First-principles data

clean Si(001)-(2×1) apart from the reaction site, reaction H* + H* → H2(g) (recombinative desorption) at the two atoms of one dimer (Ge-H and Ge-H), lateral cell area of 2.36 nm² / transition-state theory on RPBE//r2SCAN+rVV10 (remark: r2SCAN+rVV10 missed its lab check on barriers; a higher saddle may lie on the way; other bonds change too; the surface rearranged as it relaxed) / log10 of the rate constant in s⁻¹ at 400 °C: 0.6 / log10 of the rate constant in s⁻¹ at 600 °C: 3.6 / log10 of the rate constant in s⁻¹ at 800 °C: 5.5 / log10 of the rate constant in s⁻¹ at 1000 °C: 6.8
otherwise hydrogen-terminated Si(001) 2x1 surface, reaction GeH3* + H* → GeH2* + H2(g) (elimination from an adsorbed fragment; the group's H leaves with the other site's H, and its Ge atom bonds to that site) at the two atoms of one dimer (Si-GeH3 and Si-H), lateral cell area of 2.36 nm² / transition-state theory on HSE06-D3(BJ)//r2SCAN+rVV10 with a CCSD(T) cluster correction (remark: not checked against measurements; a lower path may exist; the saddle may be that of another motion) / log10 of the rate constant in s⁻¹ at 400 °C: -6.8 / log10 of the rate constant in s⁻¹ at 600 °C: -1.8 / log10 of the rate constant in s⁻¹ at 800 °C: 1.4 / log10 of the rate constant in s⁻¹ at 1000 °C: 3.6
β-Si3N4(0001) with 6.0 NH2 and 6.0 NH per nm², reaction N-H* + SiH2Cl2 → N-SiHCl2* + H2 (first ligand exchange), 1.50 nm² cell / transition-state theory on HSE06-D3(BJ)//r2SCAN+rVV10 with a CCSD(T) cluster correction (remark: r2SCAN+rVV10 missed its lab check on barriers; other bonds change too) / log10 k for the surface reaction of the adsorbed reactant (k in s⁻¹, 300 °C): 0.4 / log10 k for the surface reaction of the adsorbed reactant (k in s⁻¹, 400 °C): 2.1
a-SiO2, surface OH number density = 4.1 per nm², etch step (*O)2SiF2 + HCl(g) + H2O(g) → (*O)SiClF2 + *OH + H2O(g) (HCl breaking the Si-O back bond, with H2O as the proton's relay; once the site has reacted with 1 HF), initial bond lengths at one Si site: Si–F 1.57 and 1.58 Å, Si–O 1.59 and 1.61 Å, cell area 1.45 nm² / transition-state theory on ωB97M-V//r2SCAN+rVV10 with a CCSD(T) cluster correction (remark: r2SCAN+rVV10 missed its lab check on barriers; one patch of a glass that a learned potential made; one site of one small amorphous model; the products lie above the transition state; the surface is metastable, as it has a lower form) / log10 k (k in s⁻¹) at 25 °C, starting from the adsorbed state: -6.6 / log10 k (k in s⁻¹) at 250 °C, starting from the adsorbed state: 1.1 / log10 k (k in s⁻¹) at 600 °C, starting from the adsorbed state: 5.1
H-terminated Si(001)-(2×1) under +3.0% in-plane strain, reaction C (second layer) + Si (top layer) → C (top layer) + Si (second layer) (direct exchange between the top two layers; the two bonded atoms swap places directly, with no adatom or vacancy to help), lateral cell area of 2.51 nm² / transition-state theory on HSE06-D3(BJ)//r2SCAN+rVV10 (remark: not checked against measurements; a spin crossing wasn't calculated; a structure isn't fully relaxed; its electronic state is in doubt) / log10 of the rate constant in s⁻¹ at 400 °C: -6.2 / log10 of the rate constant in s⁻¹ at 600 °C: -1.6 / log10 of the rate constant in s⁻¹ at 800 °C: 1.2 / log10 of the rate constant in s⁻¹ at 1000 °C: 3.1
hydroxylated α-Al2O3 substrate, (0001) face, bridging OH site density 15.3 nm⁻², reaction O-H* + HfI4 → O-HfI3* + HI (first ligand exchange), lateral cell area of 1.37 nm² / transition-state theory on rev-vdW-DF2//r2SCAN+rVV10 (remark: r2SCAN+rVV10 missed its lab check on barriers; a lower path may exist; a more strongly bound state lies off this path) / log10 k (s⁻¹) for barrier crossing from the adsorbed state, 100 °C: 1.7 / log10 k (s⁻¹) for barrier crossing from the adsorbed state, 200 °C: 4.2 / log10 k (s⁻¹) for barrier crossing from the adsorbed state, 300 °C: 5.9 / log10 k (s⁻¹) for barrier crossing from the adsorbed state, 400 °C: 7.0
pristine Ru(0001) surface, reaction aniline → NHPh* + H* (dissociative adsorption), lateral cell area of 1.01 nm² / transition-state theory on r2SCAN+rVV10 (remark: this method missed its lab check on barriers) / log10 k (s⁻¹) for barrier crossing from the adsorbed state, 100 °C: 3.0 / log10 k (s⁻¹) for barrier crossing from the adsorbed state, 200 °C: 5.1 / log10 k (s⁻¹) for barrier crossing from the adsorbed state, 300 °C: 6.5 / log10 k (s⁻¹) for barrier crossing from the adsorbed state, 400 °C: 7.6
hydroxylated monoclinic HfO2(-111), with 2.3 terminal OH, 2.3 bridging OH and 2.3 H2O per nm², etch step *Hf + *OH + HF(g) → *Hf-F + H2O(g) (HF turning OH into H2O), 1.31 nm² cell / transition-state theory on HSE06-D3(BJ)//r2SCAN+rVV10 (remark: not checked against measurements; the products lie above the transition state) / log10 k (k in s⁻¹) at 25 °C, starting from the adsorbed state: 10.0 / log10 k (k in s⁻¹) at 250 °C, starting from the adsorbed state: 11.0 / log10 k (k in s⁻¹) at 600 °C, starting from the adsorbed state: 11.6
Si(001)-(2×1), otherwise clean, 1 subsurface As atom under the site, reaction H* + H* → H2(g) (recombinative desorption) at the two atoms of one dimer (Si-H and Si-H), lateral cell area of 2.36 nm² / transition-state theory on rev-vdW-DF2//r2SCAN+rVV10 (remark: r2SCAN+rVV10 missed its lab check on barriers) / log10 of the rate constant in s⁻¹ at 400 °C: -4.3 / log10 of the rate constant in s⁻¹ at 600 °C: -0.2 / log10 of the rate constant in s⁻¹ at 800 °C: 2.4 / log10 of the rate constant in s⁻¹ at 1000 °C: 4.1
Cl-covered Si(001)-2×1, strained by −1.5% in its plane, reaction Sn (second layer) + Si (top layer) → Sn (top layer) + Si (second layer) (direct exchange between the top two layers; the two bonded atoms swap places directly, with no adatom or vacancy to help), 2.29 nm² cell / transition-state theory on HSE06-D3(BJ)//r2SCAN+rVV10 (remark: not checked against measurements) / log10 of the rate constant in s⁻¹ at 400 °C: -8.7 / log10 of the rate constant in s⁻¹ at 600 °C: -3.4 / log10 of the rate constant in s⁻¹ at 800 °C: -0.1 / log10 of the rate constant in s⁻¹ at 1000 °C: 2.2
AlN(10-10) passivated with NH2 on Al and H on N, one on each top-layer atom, reaction N-H* + Sn(NMe2)4 → N-Sn(NMe2)3* + HNMe2 (first ligand exchange), lateral cell area of 0.93 nm² / transition-state theory on ωB97M-V//r2SCAN+rVV10 (remark: r2SCAN+rVV10 missed its lab check on barriers; a higher saddle may lie on the way; a lower path may exist; crowded by its periodic images) / log10 k (s⁻¹) for barrier crossing from the adsorbed state, 100 °C: 0.4 / log10 k (s⁻¹) for barrier crossing from the adsorbed state, 200 °C: 3.0 / log10 k (s⁻¹) for barrier crossing from the adsorbed state, 300 °C: 4.7 / log10 k (s⁻¹) for barrier crossing from the adsorbed state, 400 °C: 5.9
hydroxylated bixbyite In2O3(111), with 3.4 bridging OH per nm², reaction O-H* + HfCl4 → O-HfCl3* + HCl (first ligand exchange), 1.78 nm² cell / transition-state theory on HSE06-D3(BJ)//r2SCAN+rVV10 (remark: r2SCAN+rVV10 missed its lab check on barriers; the products lie above the transition state; the saddle may be that of another motion) / log10 k (s⁻¹) for barrier crossing from the adsorbed state, 100 °C: -4.9 / log10 k (s⁻¹) for barrier crossing from the adsorbed state, 200 °C: -1.0 / log10 k (s⁻¹) for barrier crossing from the adsorbed state, 300 °C: 1.6 / log10 k (s⁻¹) for barrier crossing from the adsorbed state, 400 °C: 3.4
H/GaN(0001), with the reaction site excluded from the H coverage, reaction AlCH3(g) + NH2* → NH(AlH(CH3))* (insertion in a surface bond) at a surface Ga atom, 3/4 ML H, with an H-terminated Ga neighbour, 1.05 nm² supercell / transition-state theory on RPBE//r2SCAN+rVV10 (remark: not checked against measurements; a higher saddle may lie on the way; the surface rearranged as it relaxed) / log10 k (s⁻¹) for barrier crossing from the adsorbed state, 700 °C: 3.8 / log10 k (s⁻¹) for barrier crossing from the adsorbed state, 900 °C: 5.4 / log10 k (s⁻¹) for barrier crossing from the adsorbed state, 1100 °C: 6.5
InP(100)-(2×2), ending in P dimers with one H each, etch step *In + *PH + HF(g) + NH3(g) → *In-F + *PH-H + NH3(g) (HF splitting its H-F bond over In and PH, with NH3 as the proton's relay), A = 1.39 nm² per surface cell / transition-state theory on ωB97M-V//r2SCAN+rVV10 (remark: not checked against measurements) / log10 k (k in s⁻¹) at 25 °C, starting from the adsorbed state: -2.7 / log10 k (k in s⁻¹) at 250 °C, starting from the adsorbed state: 3.7 / log10 k (k in s⁻¹) at 600 °C, starting from the adsorbed state: 7.2
otherwise hydrogen-covered germanium (110) surface, reaction SiH2CH3* → SiH* + CH4(g) (elimination from an adsorbed fragment; the group's CH3 leaves with one of its own H atoms) at two bonded surface atoms (Ge-SiH2CH3 and Ge-H), lateral cell area of 1.36 nm² / transition-state theory on RPBE//r2SCAN+rVV10 (remark: not checked against measurements) / lg(k/s⁻¹), path start → TS, at 300 °C: -9.2 / lg(k/s⁻¹), path start → TS, at 400 °C: -5.8 / lg(k/s⁻¹), path start → TS, at 500 °C: -3.3
Re(0001) with 1.0 O/nm² on the terrace, etch step *ReO + *O → ReO2(g) (the Re is an adatom, and takes O from the terrace), A = 1.05 nm² per surface cell / transition-state theory on RPBE//r2SCAN+rVV10 (remark: not checked against measurements; the products lie above the transition state) / log10 of the rate constant for crossing the barrier (in s⁻¹) at 25 °C: 1.0 / log10 of the rate constant for crossing the barrier (in s⁻¹) at 250 °C: 5.8 / log10 of the rate constant for crossing the barrier (in s⁻¹) at 600 °C: 8.4